Calculated properties

Within PET-OMat-S (machine-learned potential), Mn3Fe2Co2 (Fmmm, orthorhombic) (remark: without LO-TO splitting) is found to have a highest optical phonon frequency at Γ of 292 1/cm.

Within LDA, Sr2ZnO3 (P-3m1, trigonal) (remark: without LO-TO splitting) is found to have a highest optical phonon frequency at Γ of 482 1/cm.

NaMgSbI6 (P312, trigonal) was studied in SevenNet-l3i5+D3(BJ) (machine-learned potential) (remark: without LO-TO splitting), where its highest optical phonon frequency at Γ equals 200 1/cm.

Within MACE-MPA-0 (machine-learned potential), YRh2GaSi (P4/nmm, tetragonal) (remark: without LO-TO splitting) is found to have a highest optical phonon frequency at Γ of 383 1/cm.

Within PBEsol, EuNi4Sb2 (I4/mcm, tetragonal) (remark: without LO-TO splitting) is found to have a highest optical phonon frequency at Γ of 270 1/cm.

Pb2ZnOsO6 (I4/m) was studied in MACE-MPA-0 (machine-learned potential) (remark: without LO-TO splitting), where its highest optical phonon frequency at Γ equals 680 1/cm.

Sc4SnTe3 (Pm-3m, cubic) was studied in MACE-MPA-0 (machine-learned potential) (remark: without LO-TO splitting), where its highest optical phonon frequency at Γ equals 195 1/cm.

VPSe (Immm) was studied in PET-OMat-S (machine-learned potential) (remark: without LO-TO splitting), where its highest optical phonon frequency at Γ equals 402 1/cm.